{"formula": "amorphous In-Ga oxide (In:Ga = 1:5)", "case": "O atom (bonded to 3 Ga; 2.71 Å from the defect) at an O vacancy holding one H (charge -1; as H on metal; the missing O was bonded to 3 Ga; nearest metals Ga at 1.8 Å, Ga at 1.9 Å, Ga at 2.2 Å, Ga at 3.3 Å and Ga at 3.9 Å)", "xc": "r2SCAN", "remark": "such values missed their lab check; a learned potential made the glass; metals trap two of the electrons, and in HSE06 such forms are almost never as stable as charge +1", "¹⁷O quadrupole coupling constant (C_Q) [MHz]": 5.26, "quadrupolar asymmetry parameter η_Q": 0.53}
{"formula": "amorphous oxide with a metal composition of In:Ga:Zn = 2:1:3", "case": "O atom (bonded to 2 In and 2 Zn at 1.96 to 2.51 Å), defect-free, quenched sample 2", "xc": "LAK on r2SCAN geometries", "remark": "such values missed their lab check; a learned potential made the glass; the sign means little, as η is near 1", "¹⁷O quadrupole coupling constant (C_Q) [MHz]": -2.88}
{"formula": "low-density a-InGaZnO₄ (ρ = 5.24 g/cm³)", "case": "O atom (neighbours Ga at 1.81 Å (which has 4 O), Zn at 1.99 Å (4 O), Zn at 2.05 Å (4 O), Zn at 2.06 Å (3 O); 2.8 Å from the defect) at an O vacancy holding one H (charge +1; as H on metal; the missing O was bonded to 1 Ga and 2 Zn; nearest metals Ga at 1.9 Å, Zn at 2.1 Å, Zn at 2.2 Å, Zn at 3.0 Å and Ga at 3.0 Å)", "xc": "r2SCAN", "remark": "such values missed their lab check; a learned potential made the glass; includes a lasting rearrangement of the glass", "¹⁷O quadrupole coupling constant (C_Q) [MHz]": -2.72, "quadrupolar asymmetry parameter η_Q": 0.80}
{"formula": "amorphous oxide with a metal composition of In:Ga:Zn = 1:4:1", "case": "O atom (bonded to 2 Ga and 2 Zn at 1.95 to 2.02 Å), defect-free, quenched sample 2", "xc": "LAK on r2SCAN geometries", "remark": "such values missed their lab check; a learned potential made the glass", "¹⁷O quadrupole coupling constant (C_Q) [MHz]": 3.01}
{"formula": "amorphous oxide with a metal composition of In:Ga:Zn = 1:3:6", "case": "O atom (bonded to 1 In, 1 Ga and 2 Zn; 3.55 Å from the defect) at interstitial H (charge +1; as a hydroxyl; nearest metals Ga at 2.4 Å, In at 2.6 Å, In at 2.6 Å, Zn at 2.7 Å and Zn at 2.9 Å)", "xc": "HSE06 on r2SCAN geometries", "remark": "such values missed their lab check; a learned potential made the glass", "¹⁷O quadrupole coupling constant (C_Q) [MHz]": -2.68}
{"formula": "amorphous oxide of In and Zn in the atomic ratio 2:1", "case": "O atom (bonded to 4 In; 3.12 Å from the defect) at an O vacancy holding two H (charge 0; as two H on metals; the missing O was bonded to 4 In; nearest metals In at 2.1 Å, In at 2.2 Å, In at 2.7 Å, In at 3.0 Å and In at 3.5 Å)", "xc": "HSE06 on r2SCAN geometries", "remark": "such values missed their lab check; a learned potential made the glass; the structure isn't a minimum in HSE06", "¹⁷O quadrupole coupling constant (C_Q) [MHz]": 1.95}
{"formula": "amorphous In-Ga-Zn oxide (In:Ga:Zn = 2:3:1)", "case": "O atom (bonded to 1 In and 2 Ga; 3.66 Å from the defect) at interstitial H (charge -1; as a hydroxyl; nearest metals Ga at 2.5 Å, Ga at 2.7 Å, In at 2.8 Å, In at 3.0 Å and Ga at 3.2 Å)", "xc": "LAK on r2SCAN geometries", "remark": "such values missed their lab check; a learned potential made the glass; it may ionize in a larger cell; metals trap two of the electrons, and in HSE06 such forms are almost never as stable as charge +1", "¹⁷O quadrupole coupling constant (C_Q) [MHz]": 4.97}
{"formula": "amorphous oxide of In and Zn in the atomic ratio 1:2", "case": "O atom (bonded to 3 In and 1 Zn; to 4 In without the defect; 2.19 Å from the defect) at an O vacancy (charge +2; the missing O was bonded to 1 In and 3 Zn; nearest metals Zn at 2.0 Å, Zn at 2.2 Å, In at 2.4 Å, Zn at 2.7 Å and Zn at 3.3 Å)", "xc": "r2SCAN", "remark": "such values missed their lab check; a learned potential made the glass; includes a lasting rearrangement of the glass", "¹⁷O quadrupole coupling constant (C_Q) [MHz]": -2.80, "quadrupolar asymmetry parameter η_Q": 0.76}
{"formula": "amorphous oxide with a metal composition of In:Ga:Zn = 1:3:2", "case": "O atom (bonded to 3 In and 1 Zn; 3.12 Å from the defect) at an O vacancy (charge +2; the missing O was bonded to 1 In and 2 Ga; nearest metals Ga at 2.2 Å, In at 2.6 Å, Ga at 3.0 Å, Zn at 3.4 Å and In at 3.5 Å)", "xc": "r2SCAN", "remark": "such values missed their lab check; a learned potential made the glass; includes a lasting rearrangement of the glass; the sign means little, as η is near 1", "¹⁷O quadrupole coupling constant (C_Q) [MHz]": -2.77, "quadrupolar asymmetry parameter η_Q": 0.93}
{"formula": "amorphous oxide with a metal composition of In:Ga:Zn = 4:1:1", "case": "O atom (bonded to 3 In and 1 Zn at 2.05 to 2.25 Å), defect-free, quenched sample 1", "xc": "LAK on r2SCAN geometries", "remark": "such values missed their lab check; a learned potential made the glass", "¹⁷O quadrupole coupling constant (C_Q) [MHz]": 0.82}
{"formula": "amorphous oxide with a metal composition of In:Ga:Zn = 2:2:1", "case": "O atom (bonded to 1 In and 2 Ga at 1.83 to 2.29 Å), defect-free, quenched sample 8", "xc": "r2SCAN", "remark": "such values missed their lab check; a learned potential made the glass", "¹⁷O quadrupole coupling constant (C_Q) [MHz]": 5.32, "quadrupolar asymmetry parameter η_Q": 0.43}
{"formula": "amorphous Ga2O3", "case": "O atom (bonded to 3 Ga; 2.85 Å from the defect) at an O vacancy holding one H (charge -1; as H on metal; the missing O was bonded to 3 Ga; nearest metals Ga at 1.6 Å, Ga at 1.9 Å, Ga at 2.4 Å, Ga at 3.2 Å and Ga at 3.5 Å)", "xc": "HSE06 on r2SCAN geometries", "remark": "such values missed their lab check; a learned potential made the glass; metals trap two of the electrons, and in HSE06 such forms are almost never as stable as charge +1", "¹⁷O quadrupole coupling constant (C_Q) [MHz]": 5.64}
{"formula": "amorphous In-Ga-Zn oxide (In:Ga:Zn = 10:1:1)", "case": "O atom (bonded to 3 In and 1 Zn; 3.20 Å from the defect) at an O vacancy holding two H (charge +2; as one H on metal and a hydroxyl; the missing O was bonded to 2 In, 1 Ga and 1 Zn; nearest metals In at 2.1 Å, Zn at 2.2 Å, In at 2.2 Å, Ga at 2.4 Å and Ga at 3.7 Å)", "xc": "HSE06 on r2SCAN geometries", "remark": "such values missed their lab check; a learned potential made the glass", "¹⁷O quadrupole coupling constant (C_Q) [MHz]": -1.75}
{"formula": "amorphous In-Ga oxide (In:Ga = 1:1)", "case": "O atom (bonded to 3 In at 2.06 to 2.14 Å), defect-free, quenched sample 4", "xc": "r2SCAN", "remark": "such values missed their lab check; a learned potential made the glass", "¹⁷O quadrupole coupling constant (C_Q) [MHz]": 4.04, "quadrupolar asymmetry parameter η_Q": 0.07}
{"formula": "amorphous oxide of Ga and Zn in the atomic ratio 1:2", "case": "O atom (bonded to 2 Ga and 1 Zn; 3.05 Å from the defect) at an O vacancy (charge 0; the missing O was bonded to 1 Ga and 3 Zn; nearest metals Zn at 1.5 Å, Ga at 1.7 Å, Zn at 2.0 Å, Zn at 3.1 Å and Zn at 3.2 Å)", "xc": "r2SCAN", "remark": "such values missed their lab check; a learned potential made the glass", "¹⁷O quadrupole coupling constant (C_Q) [MHz]": 3.95, "quadrupolar asymmetry parameter η_Q": 0.76}
{"formula": "amorphous In-Ga-Zn oxide (In:Ga:Zn = 1:2:1)", "case": "O atom (bonded to 1 Ga and 3 Zn; to 1 Ga and 2 Zn without the defect; 2.95 Å from the defect) at interstitial H (charge -1; as H on metal; nearest metals Zn at 1.5 Å, Ga at 2.1 Å, In at 3.3 Å, Zn at 3.4 Å and Ga at 3.5 Å)", "xc": "LAK on r2SCAN geometries", "remark": "such values missed their lab check; a learned potential made the glass; usually not the lowest form at this charge; includes a lasting rearrangement of the glass", "¹⁷O quadrupole coupling constant (C_Q) [MHz]": 3.97}